r2SCAN gives Re6Fe6AlGa3 [Fmm2] a density ρ of 12.97 g/cm³, an avg. NN distance rNN of 2.587 Å, a lattice parameter a of 6.303 Å, a b-axis lattice constant of 8.235 Å, a unit cell dimension c of 16.66 Å and an average nearest-neighbor distance around Ga (CN = 14) of 2.774 Å. PBEsol+SOC predicts that the (001) surface of CeSbTe [P4/nmm] (film 9.0 angstroms in thickness) has a surface energy of 0.4 J/m2. HSE06 predicts that the (101) surface of MgV2Rh3 [P4/mmm] (film 10.9 angstroms in thickness) (remark: doubtful: it includes the strain energy of another functional's geometry) has a surface energy of 1.8 J/m2. r²SCAN+D3(BJ)-ATM predicts that Cd4HgTe5 [I-4m2] (remark: doubtful: it includes the strain energy of another functional's geometry) has an enthalpy of formation of -0.5 eV per atom. r2SCAN predicts that Zn substituting for Ag (site 3 of 4) in Ag7Al [Pmmm] (1 in 28) has a lattice parameter a of 2.911 Å, a b-axis lattice constant of 5.855 Å, a unit cell dimension c of 7.932 Å, a mean distance between the dopant and its 12 nearest neighbours of 2.869 Å and a volume change per atom of -0.620 %. r²SCAN+rVV10 predicts that an Au atom occupying a Ni lattice site (site 2 of 3) in Mn2Fe3Pt2Ni3 [P4mm] (8.33% Au substitution) (remark: not the ground state) has a DOS within ~0.4 eV of EF of 0.667 states/eV per atom, a near-EF spin polarization of -53.95 %, a net μ_spin per cell of 79.78 Bohr magnetons and a largest single-site spin moment (m_max) of 4.063 Bohr magnetons. HISS predicts that the (010) surface of Pd3Ge [Pnma] (film 11.6 angstroms in thickness) (remark: doubtful: it includes the strain energy of another functional's geometry) has a surface energy of 1.5 J/m2. PBEsol predicts that the (001) surface of BaCu2HfSe4 [I222] (film 8.5 angstroms in thickness) has a valence band maximum below the vacuum level of 5.3 eV. PBEsol gives the (11-20) surface of PtPdNi2 [R-3m] (film 6.6 angstroms in thickness) a vacuum work function of 4.9 eV. r2SCAN gives the (010) surface of Ga2Al2NP3 [Cm] (film 7.3 angstroms in thickness) a calculated minimum vertical band gap of 2.023 eV. r2SCAN gives the neutral P vacancy (6-fold site) in ScRu6P4 [P-6m2] (33-atom simulation cell) an average displacement of first-nearest-neighbor atoms away from the defect site of -0.030 Å and a largest displacement of a host atom of 0.098 Å. HSE06 predicts that the neutral S vacancy (site 2 of 4) in LiMoS2 [P-1] (32-atom simulation cell) has a calculated width of the largest electronic gap close to EF of 0.969 eV and a calculated electronic gap between occupied and empty levels of 0.969 eV. As measured, bulk K2CdSnS4 (monoclinic) has a band gap of 2.2 eV. LDA gives the (100) surface of K2CdSnS4 [I-4] (film 10.9 angstroms in thickness) a calculated electronic band gap of 1.8 eV. r2SCAN predicts that a Cr atom occupying a Mg lattice site in anti-bixbyite Mg3N2 (1 out of 24) has a net μ_spin per cell of 4 Bohr magnetons and a largest single-site spin moment (m_max) of 2.945 Bohr magnetons. PBEsol+U gives MnHfF6 [Fm-3m] a largest single-site spin moment (m_max) of 4.708 Bohr magnetons. TM gives Cr substituting for Mn in TaMn4Rh [F-43m] (1 in 16) (remark: doubtful: the average over energy may be far from the value at the Fermi level itself, and can even change the other way) a DOS within ~0.4 eV of EF of 1.187 states/eV per atom.